{"compound": "clean AlAs(110)", "system": "reaction Be (adatom) + Al (top layer) → Be (top layer) + Al (adatom) (an adatom's exchange into the top layer), 1.36 nm² cell", "method": "HSE06-D3(BJ)//r2SCAN+rVV10", "remark": "not checked against measurements", "activation energy [eV]": 0.55, "ΔE‡_rev [eV]": 0.75}
{"compound": "the gas-phase reaction Si(OiPr)4 + H2S → Si(OiPr)3(SH) + iPrOH", "method": "PBE0-D3(BJ)", "remark": "not checked against measurements; the barrier from the reactants' complex may be much higher", "one-step activation enthalpy at 298 K relative to the separated reactants [kJ/mol]": 109.0, "ΔS‡ (298 K, 1 bar), one step, relative to separated reactants [J/(mol K)]": -171}
{"compound": "one Sb atom on free-standing graphene with a divacancy", "method": "HSE06+rVV10 on r2SCAN+rVV10 geometries", "remark": "the same calculation in r2SCAN+rVV10 missed its lab check", "E_sheet + E_free atom − E_sheet+atom at the most stable site [eV]": 4.37, "energy of the transition state for crossing the sheet, with the free atom as zero [eV]": -3.59, "relative energy of the deepest site (zero: adatom on pristine sheet) [eV]": -4.18, "energy relative to an adatom on the pristine sheet at the transition state for passing through [eV]": -3.40}
{"compound": "otherwise hydrogen-covered silicon (001)-(2×1) surface", "system": "reaction Si3H8(g) → Si2H5* + SiH3* (dissociative adsorption) at the two atoms of one dimer (bare Si and bare Si), periodic surface cell, 2.36 nm²", "method": "rev-vdW-DF2//r2SCAN+rVV10", "remark": "r2SCAN+rVV10 missed its lab check on barriers; a lower path may exist", "surface reaction barrier from the adsorbed reactant, E_act [eV]": 0.59, "apparent barrier referenced to separated reactants [eV]": 0.01, "ΔE‡_rev [eV]": 2.62, "overall activation energy, largest rise from any state to a later one [eV]": 0.59}
{"compound": "H2Se on hydroxylated monoclinic HfO2(-111) with 2.3 terminal and 2.3 bridging OH per nm²", "system": "coverage 0.76 per nm², reacted: split into SeH (on Hf) and H (on O), 1 Se-H bond opened", "method": "RPBE-D3//r2SCAN+rVV10", "remark": "not checked against measurements; other products may be lower", "ΔE_ads, reactive, from the gas phase (exothermic < 0) [eV]": -1.00}
{"compound": "gas-phase reaction MoCl4(OiPr) → MoCl3(OiPr) + Cl", "method": "ωB97M-V//PBE0-D3(BJ)", "BDE_298 [kJ/mol]": 224.5, "Δ_rG (298 K, 1 bar) [kJ/mol]": 182, "Δ_rG (500 K, 1 bar) [kJ/mol]": 154, "Δ_rG (700 K, 1 bar) [kJ/mol]": 126}
{"compound": "C substitution for Si at the (113) TB of C54 TiSi2", "system": "one solute atom per 0.72 nm², Miller indices for the setting with short a, intermediate b and long c", "method": "r2SCAN", "remark": "not checked against measurements; the fracture surfaces are metastable", "change in Griffith work of interfacial separation per solute atom (Rice-Wang, negative if embrittling), solute at the energetically preferred site on either fracture surface [eV]": -0.75, "ΔW_sep per unit area with the solute on its preferred fracture surface, at the most stable site [J m-2]": -0.17, "solute segregation energy to the free surface of TiSi2, substitutional bulk reference, most favourable site on either fracture surface (negative favours segregation) [eV]": -2.57}
{"compound": "first intermediate in the aqueous cleavage of the W-O bond of WO2(OH)-OWO2OH (a cluster model of WO3) by HO2⁻ (keeping its O-O bond)", "system": "3 further explicit waters, etchant at 1 mol/L, a path on which the metal first binds the new group; at this point: with the bond whole and a new group other than water on the metal", "method": "B3LYP-D4/C-PCM", "W-O bond distance (bond to the leaving group) [Å]": 1.941}
{"compound": "amorphous InGaZnO4 of low density (5.24 g/cm³)", "system": "O atom (bonded to 2 In and 1 Ga; 3.02 Å from the defect) at an O vacancy holding two H (charge +2; as one H on metal and a hydroxyl; the missing O was bonded to 2 In and 2 Zn; nearest metals Zn at 1.9 Å, Zn at 2.0 Å, In at 2.3 Å, In at 2.7 Å and Ga at 3.5 Å)", "method": "HSE06 on r2SCAN geometries", "remark": "such values missed their lab check; a learned potential made the glass", "C_Q(¹⁷O) [MHz]": 5.14}
{"compound": "Cu", "space_group": "Fm-3m", "system": "N_i-O_i defect pair, separated by 3.71 Å, 1 host atom adjacent to both, 6 Cu around N, 6 Cu around O, 108-site supercell", "method": "RPBE on rescaled r2SCAN geometries", "remark": "not checked against measurements", "E_bind (> 0 attractive, < 0 repulsive) [eV]": 0.078}
{"compound": "clean Mo(110) surface", "system": "surface Mo atom (bonded to 10 Mo, and to F of the adsorbate; level with the adsorbate-free surface's top heavy atom; one of 9 alike) beside reacted MoF6 (split into F4Mo (on Mo) and 2 × F (on Mo)), adsorbate coverage of 0.89 per nm²", "method": "r2SCAN ΔSCF on r2SCAN+rVV10 geometries", "remark": "its lab check passed, but had no case like this; other products may be lower", "molybdenum 3d5/2 electron binding energy below the Fermi level after calibration against a single experimental peak [eV]": 227.78, "ΔE_B(Mo 3d5/2) relative to the substrate line [eV]": -0.11, "initial-state part of BE(Mo 3d5/2) − BE(substrate Mo 3d5/2) [eV]": 0.07, "final-state contribution to the Mo 3d5/2 core-level shift relative to the substrate peak [eV]": -0.18}
{"compound": "RhH(PF3)4(ads) → RhH(PF3)3(ads) + PF3(ads) on Rh(111)", "method": "RPBE//rev-vdW-DF2", "remark": "an adsorbed state has a lower form, perhaps behind a barrier; no saddle was found on the path; the reactant is unbound in this method, so this means little", "activation energy along the proposed path, from the adsorbed reactant [eV]": 0.00}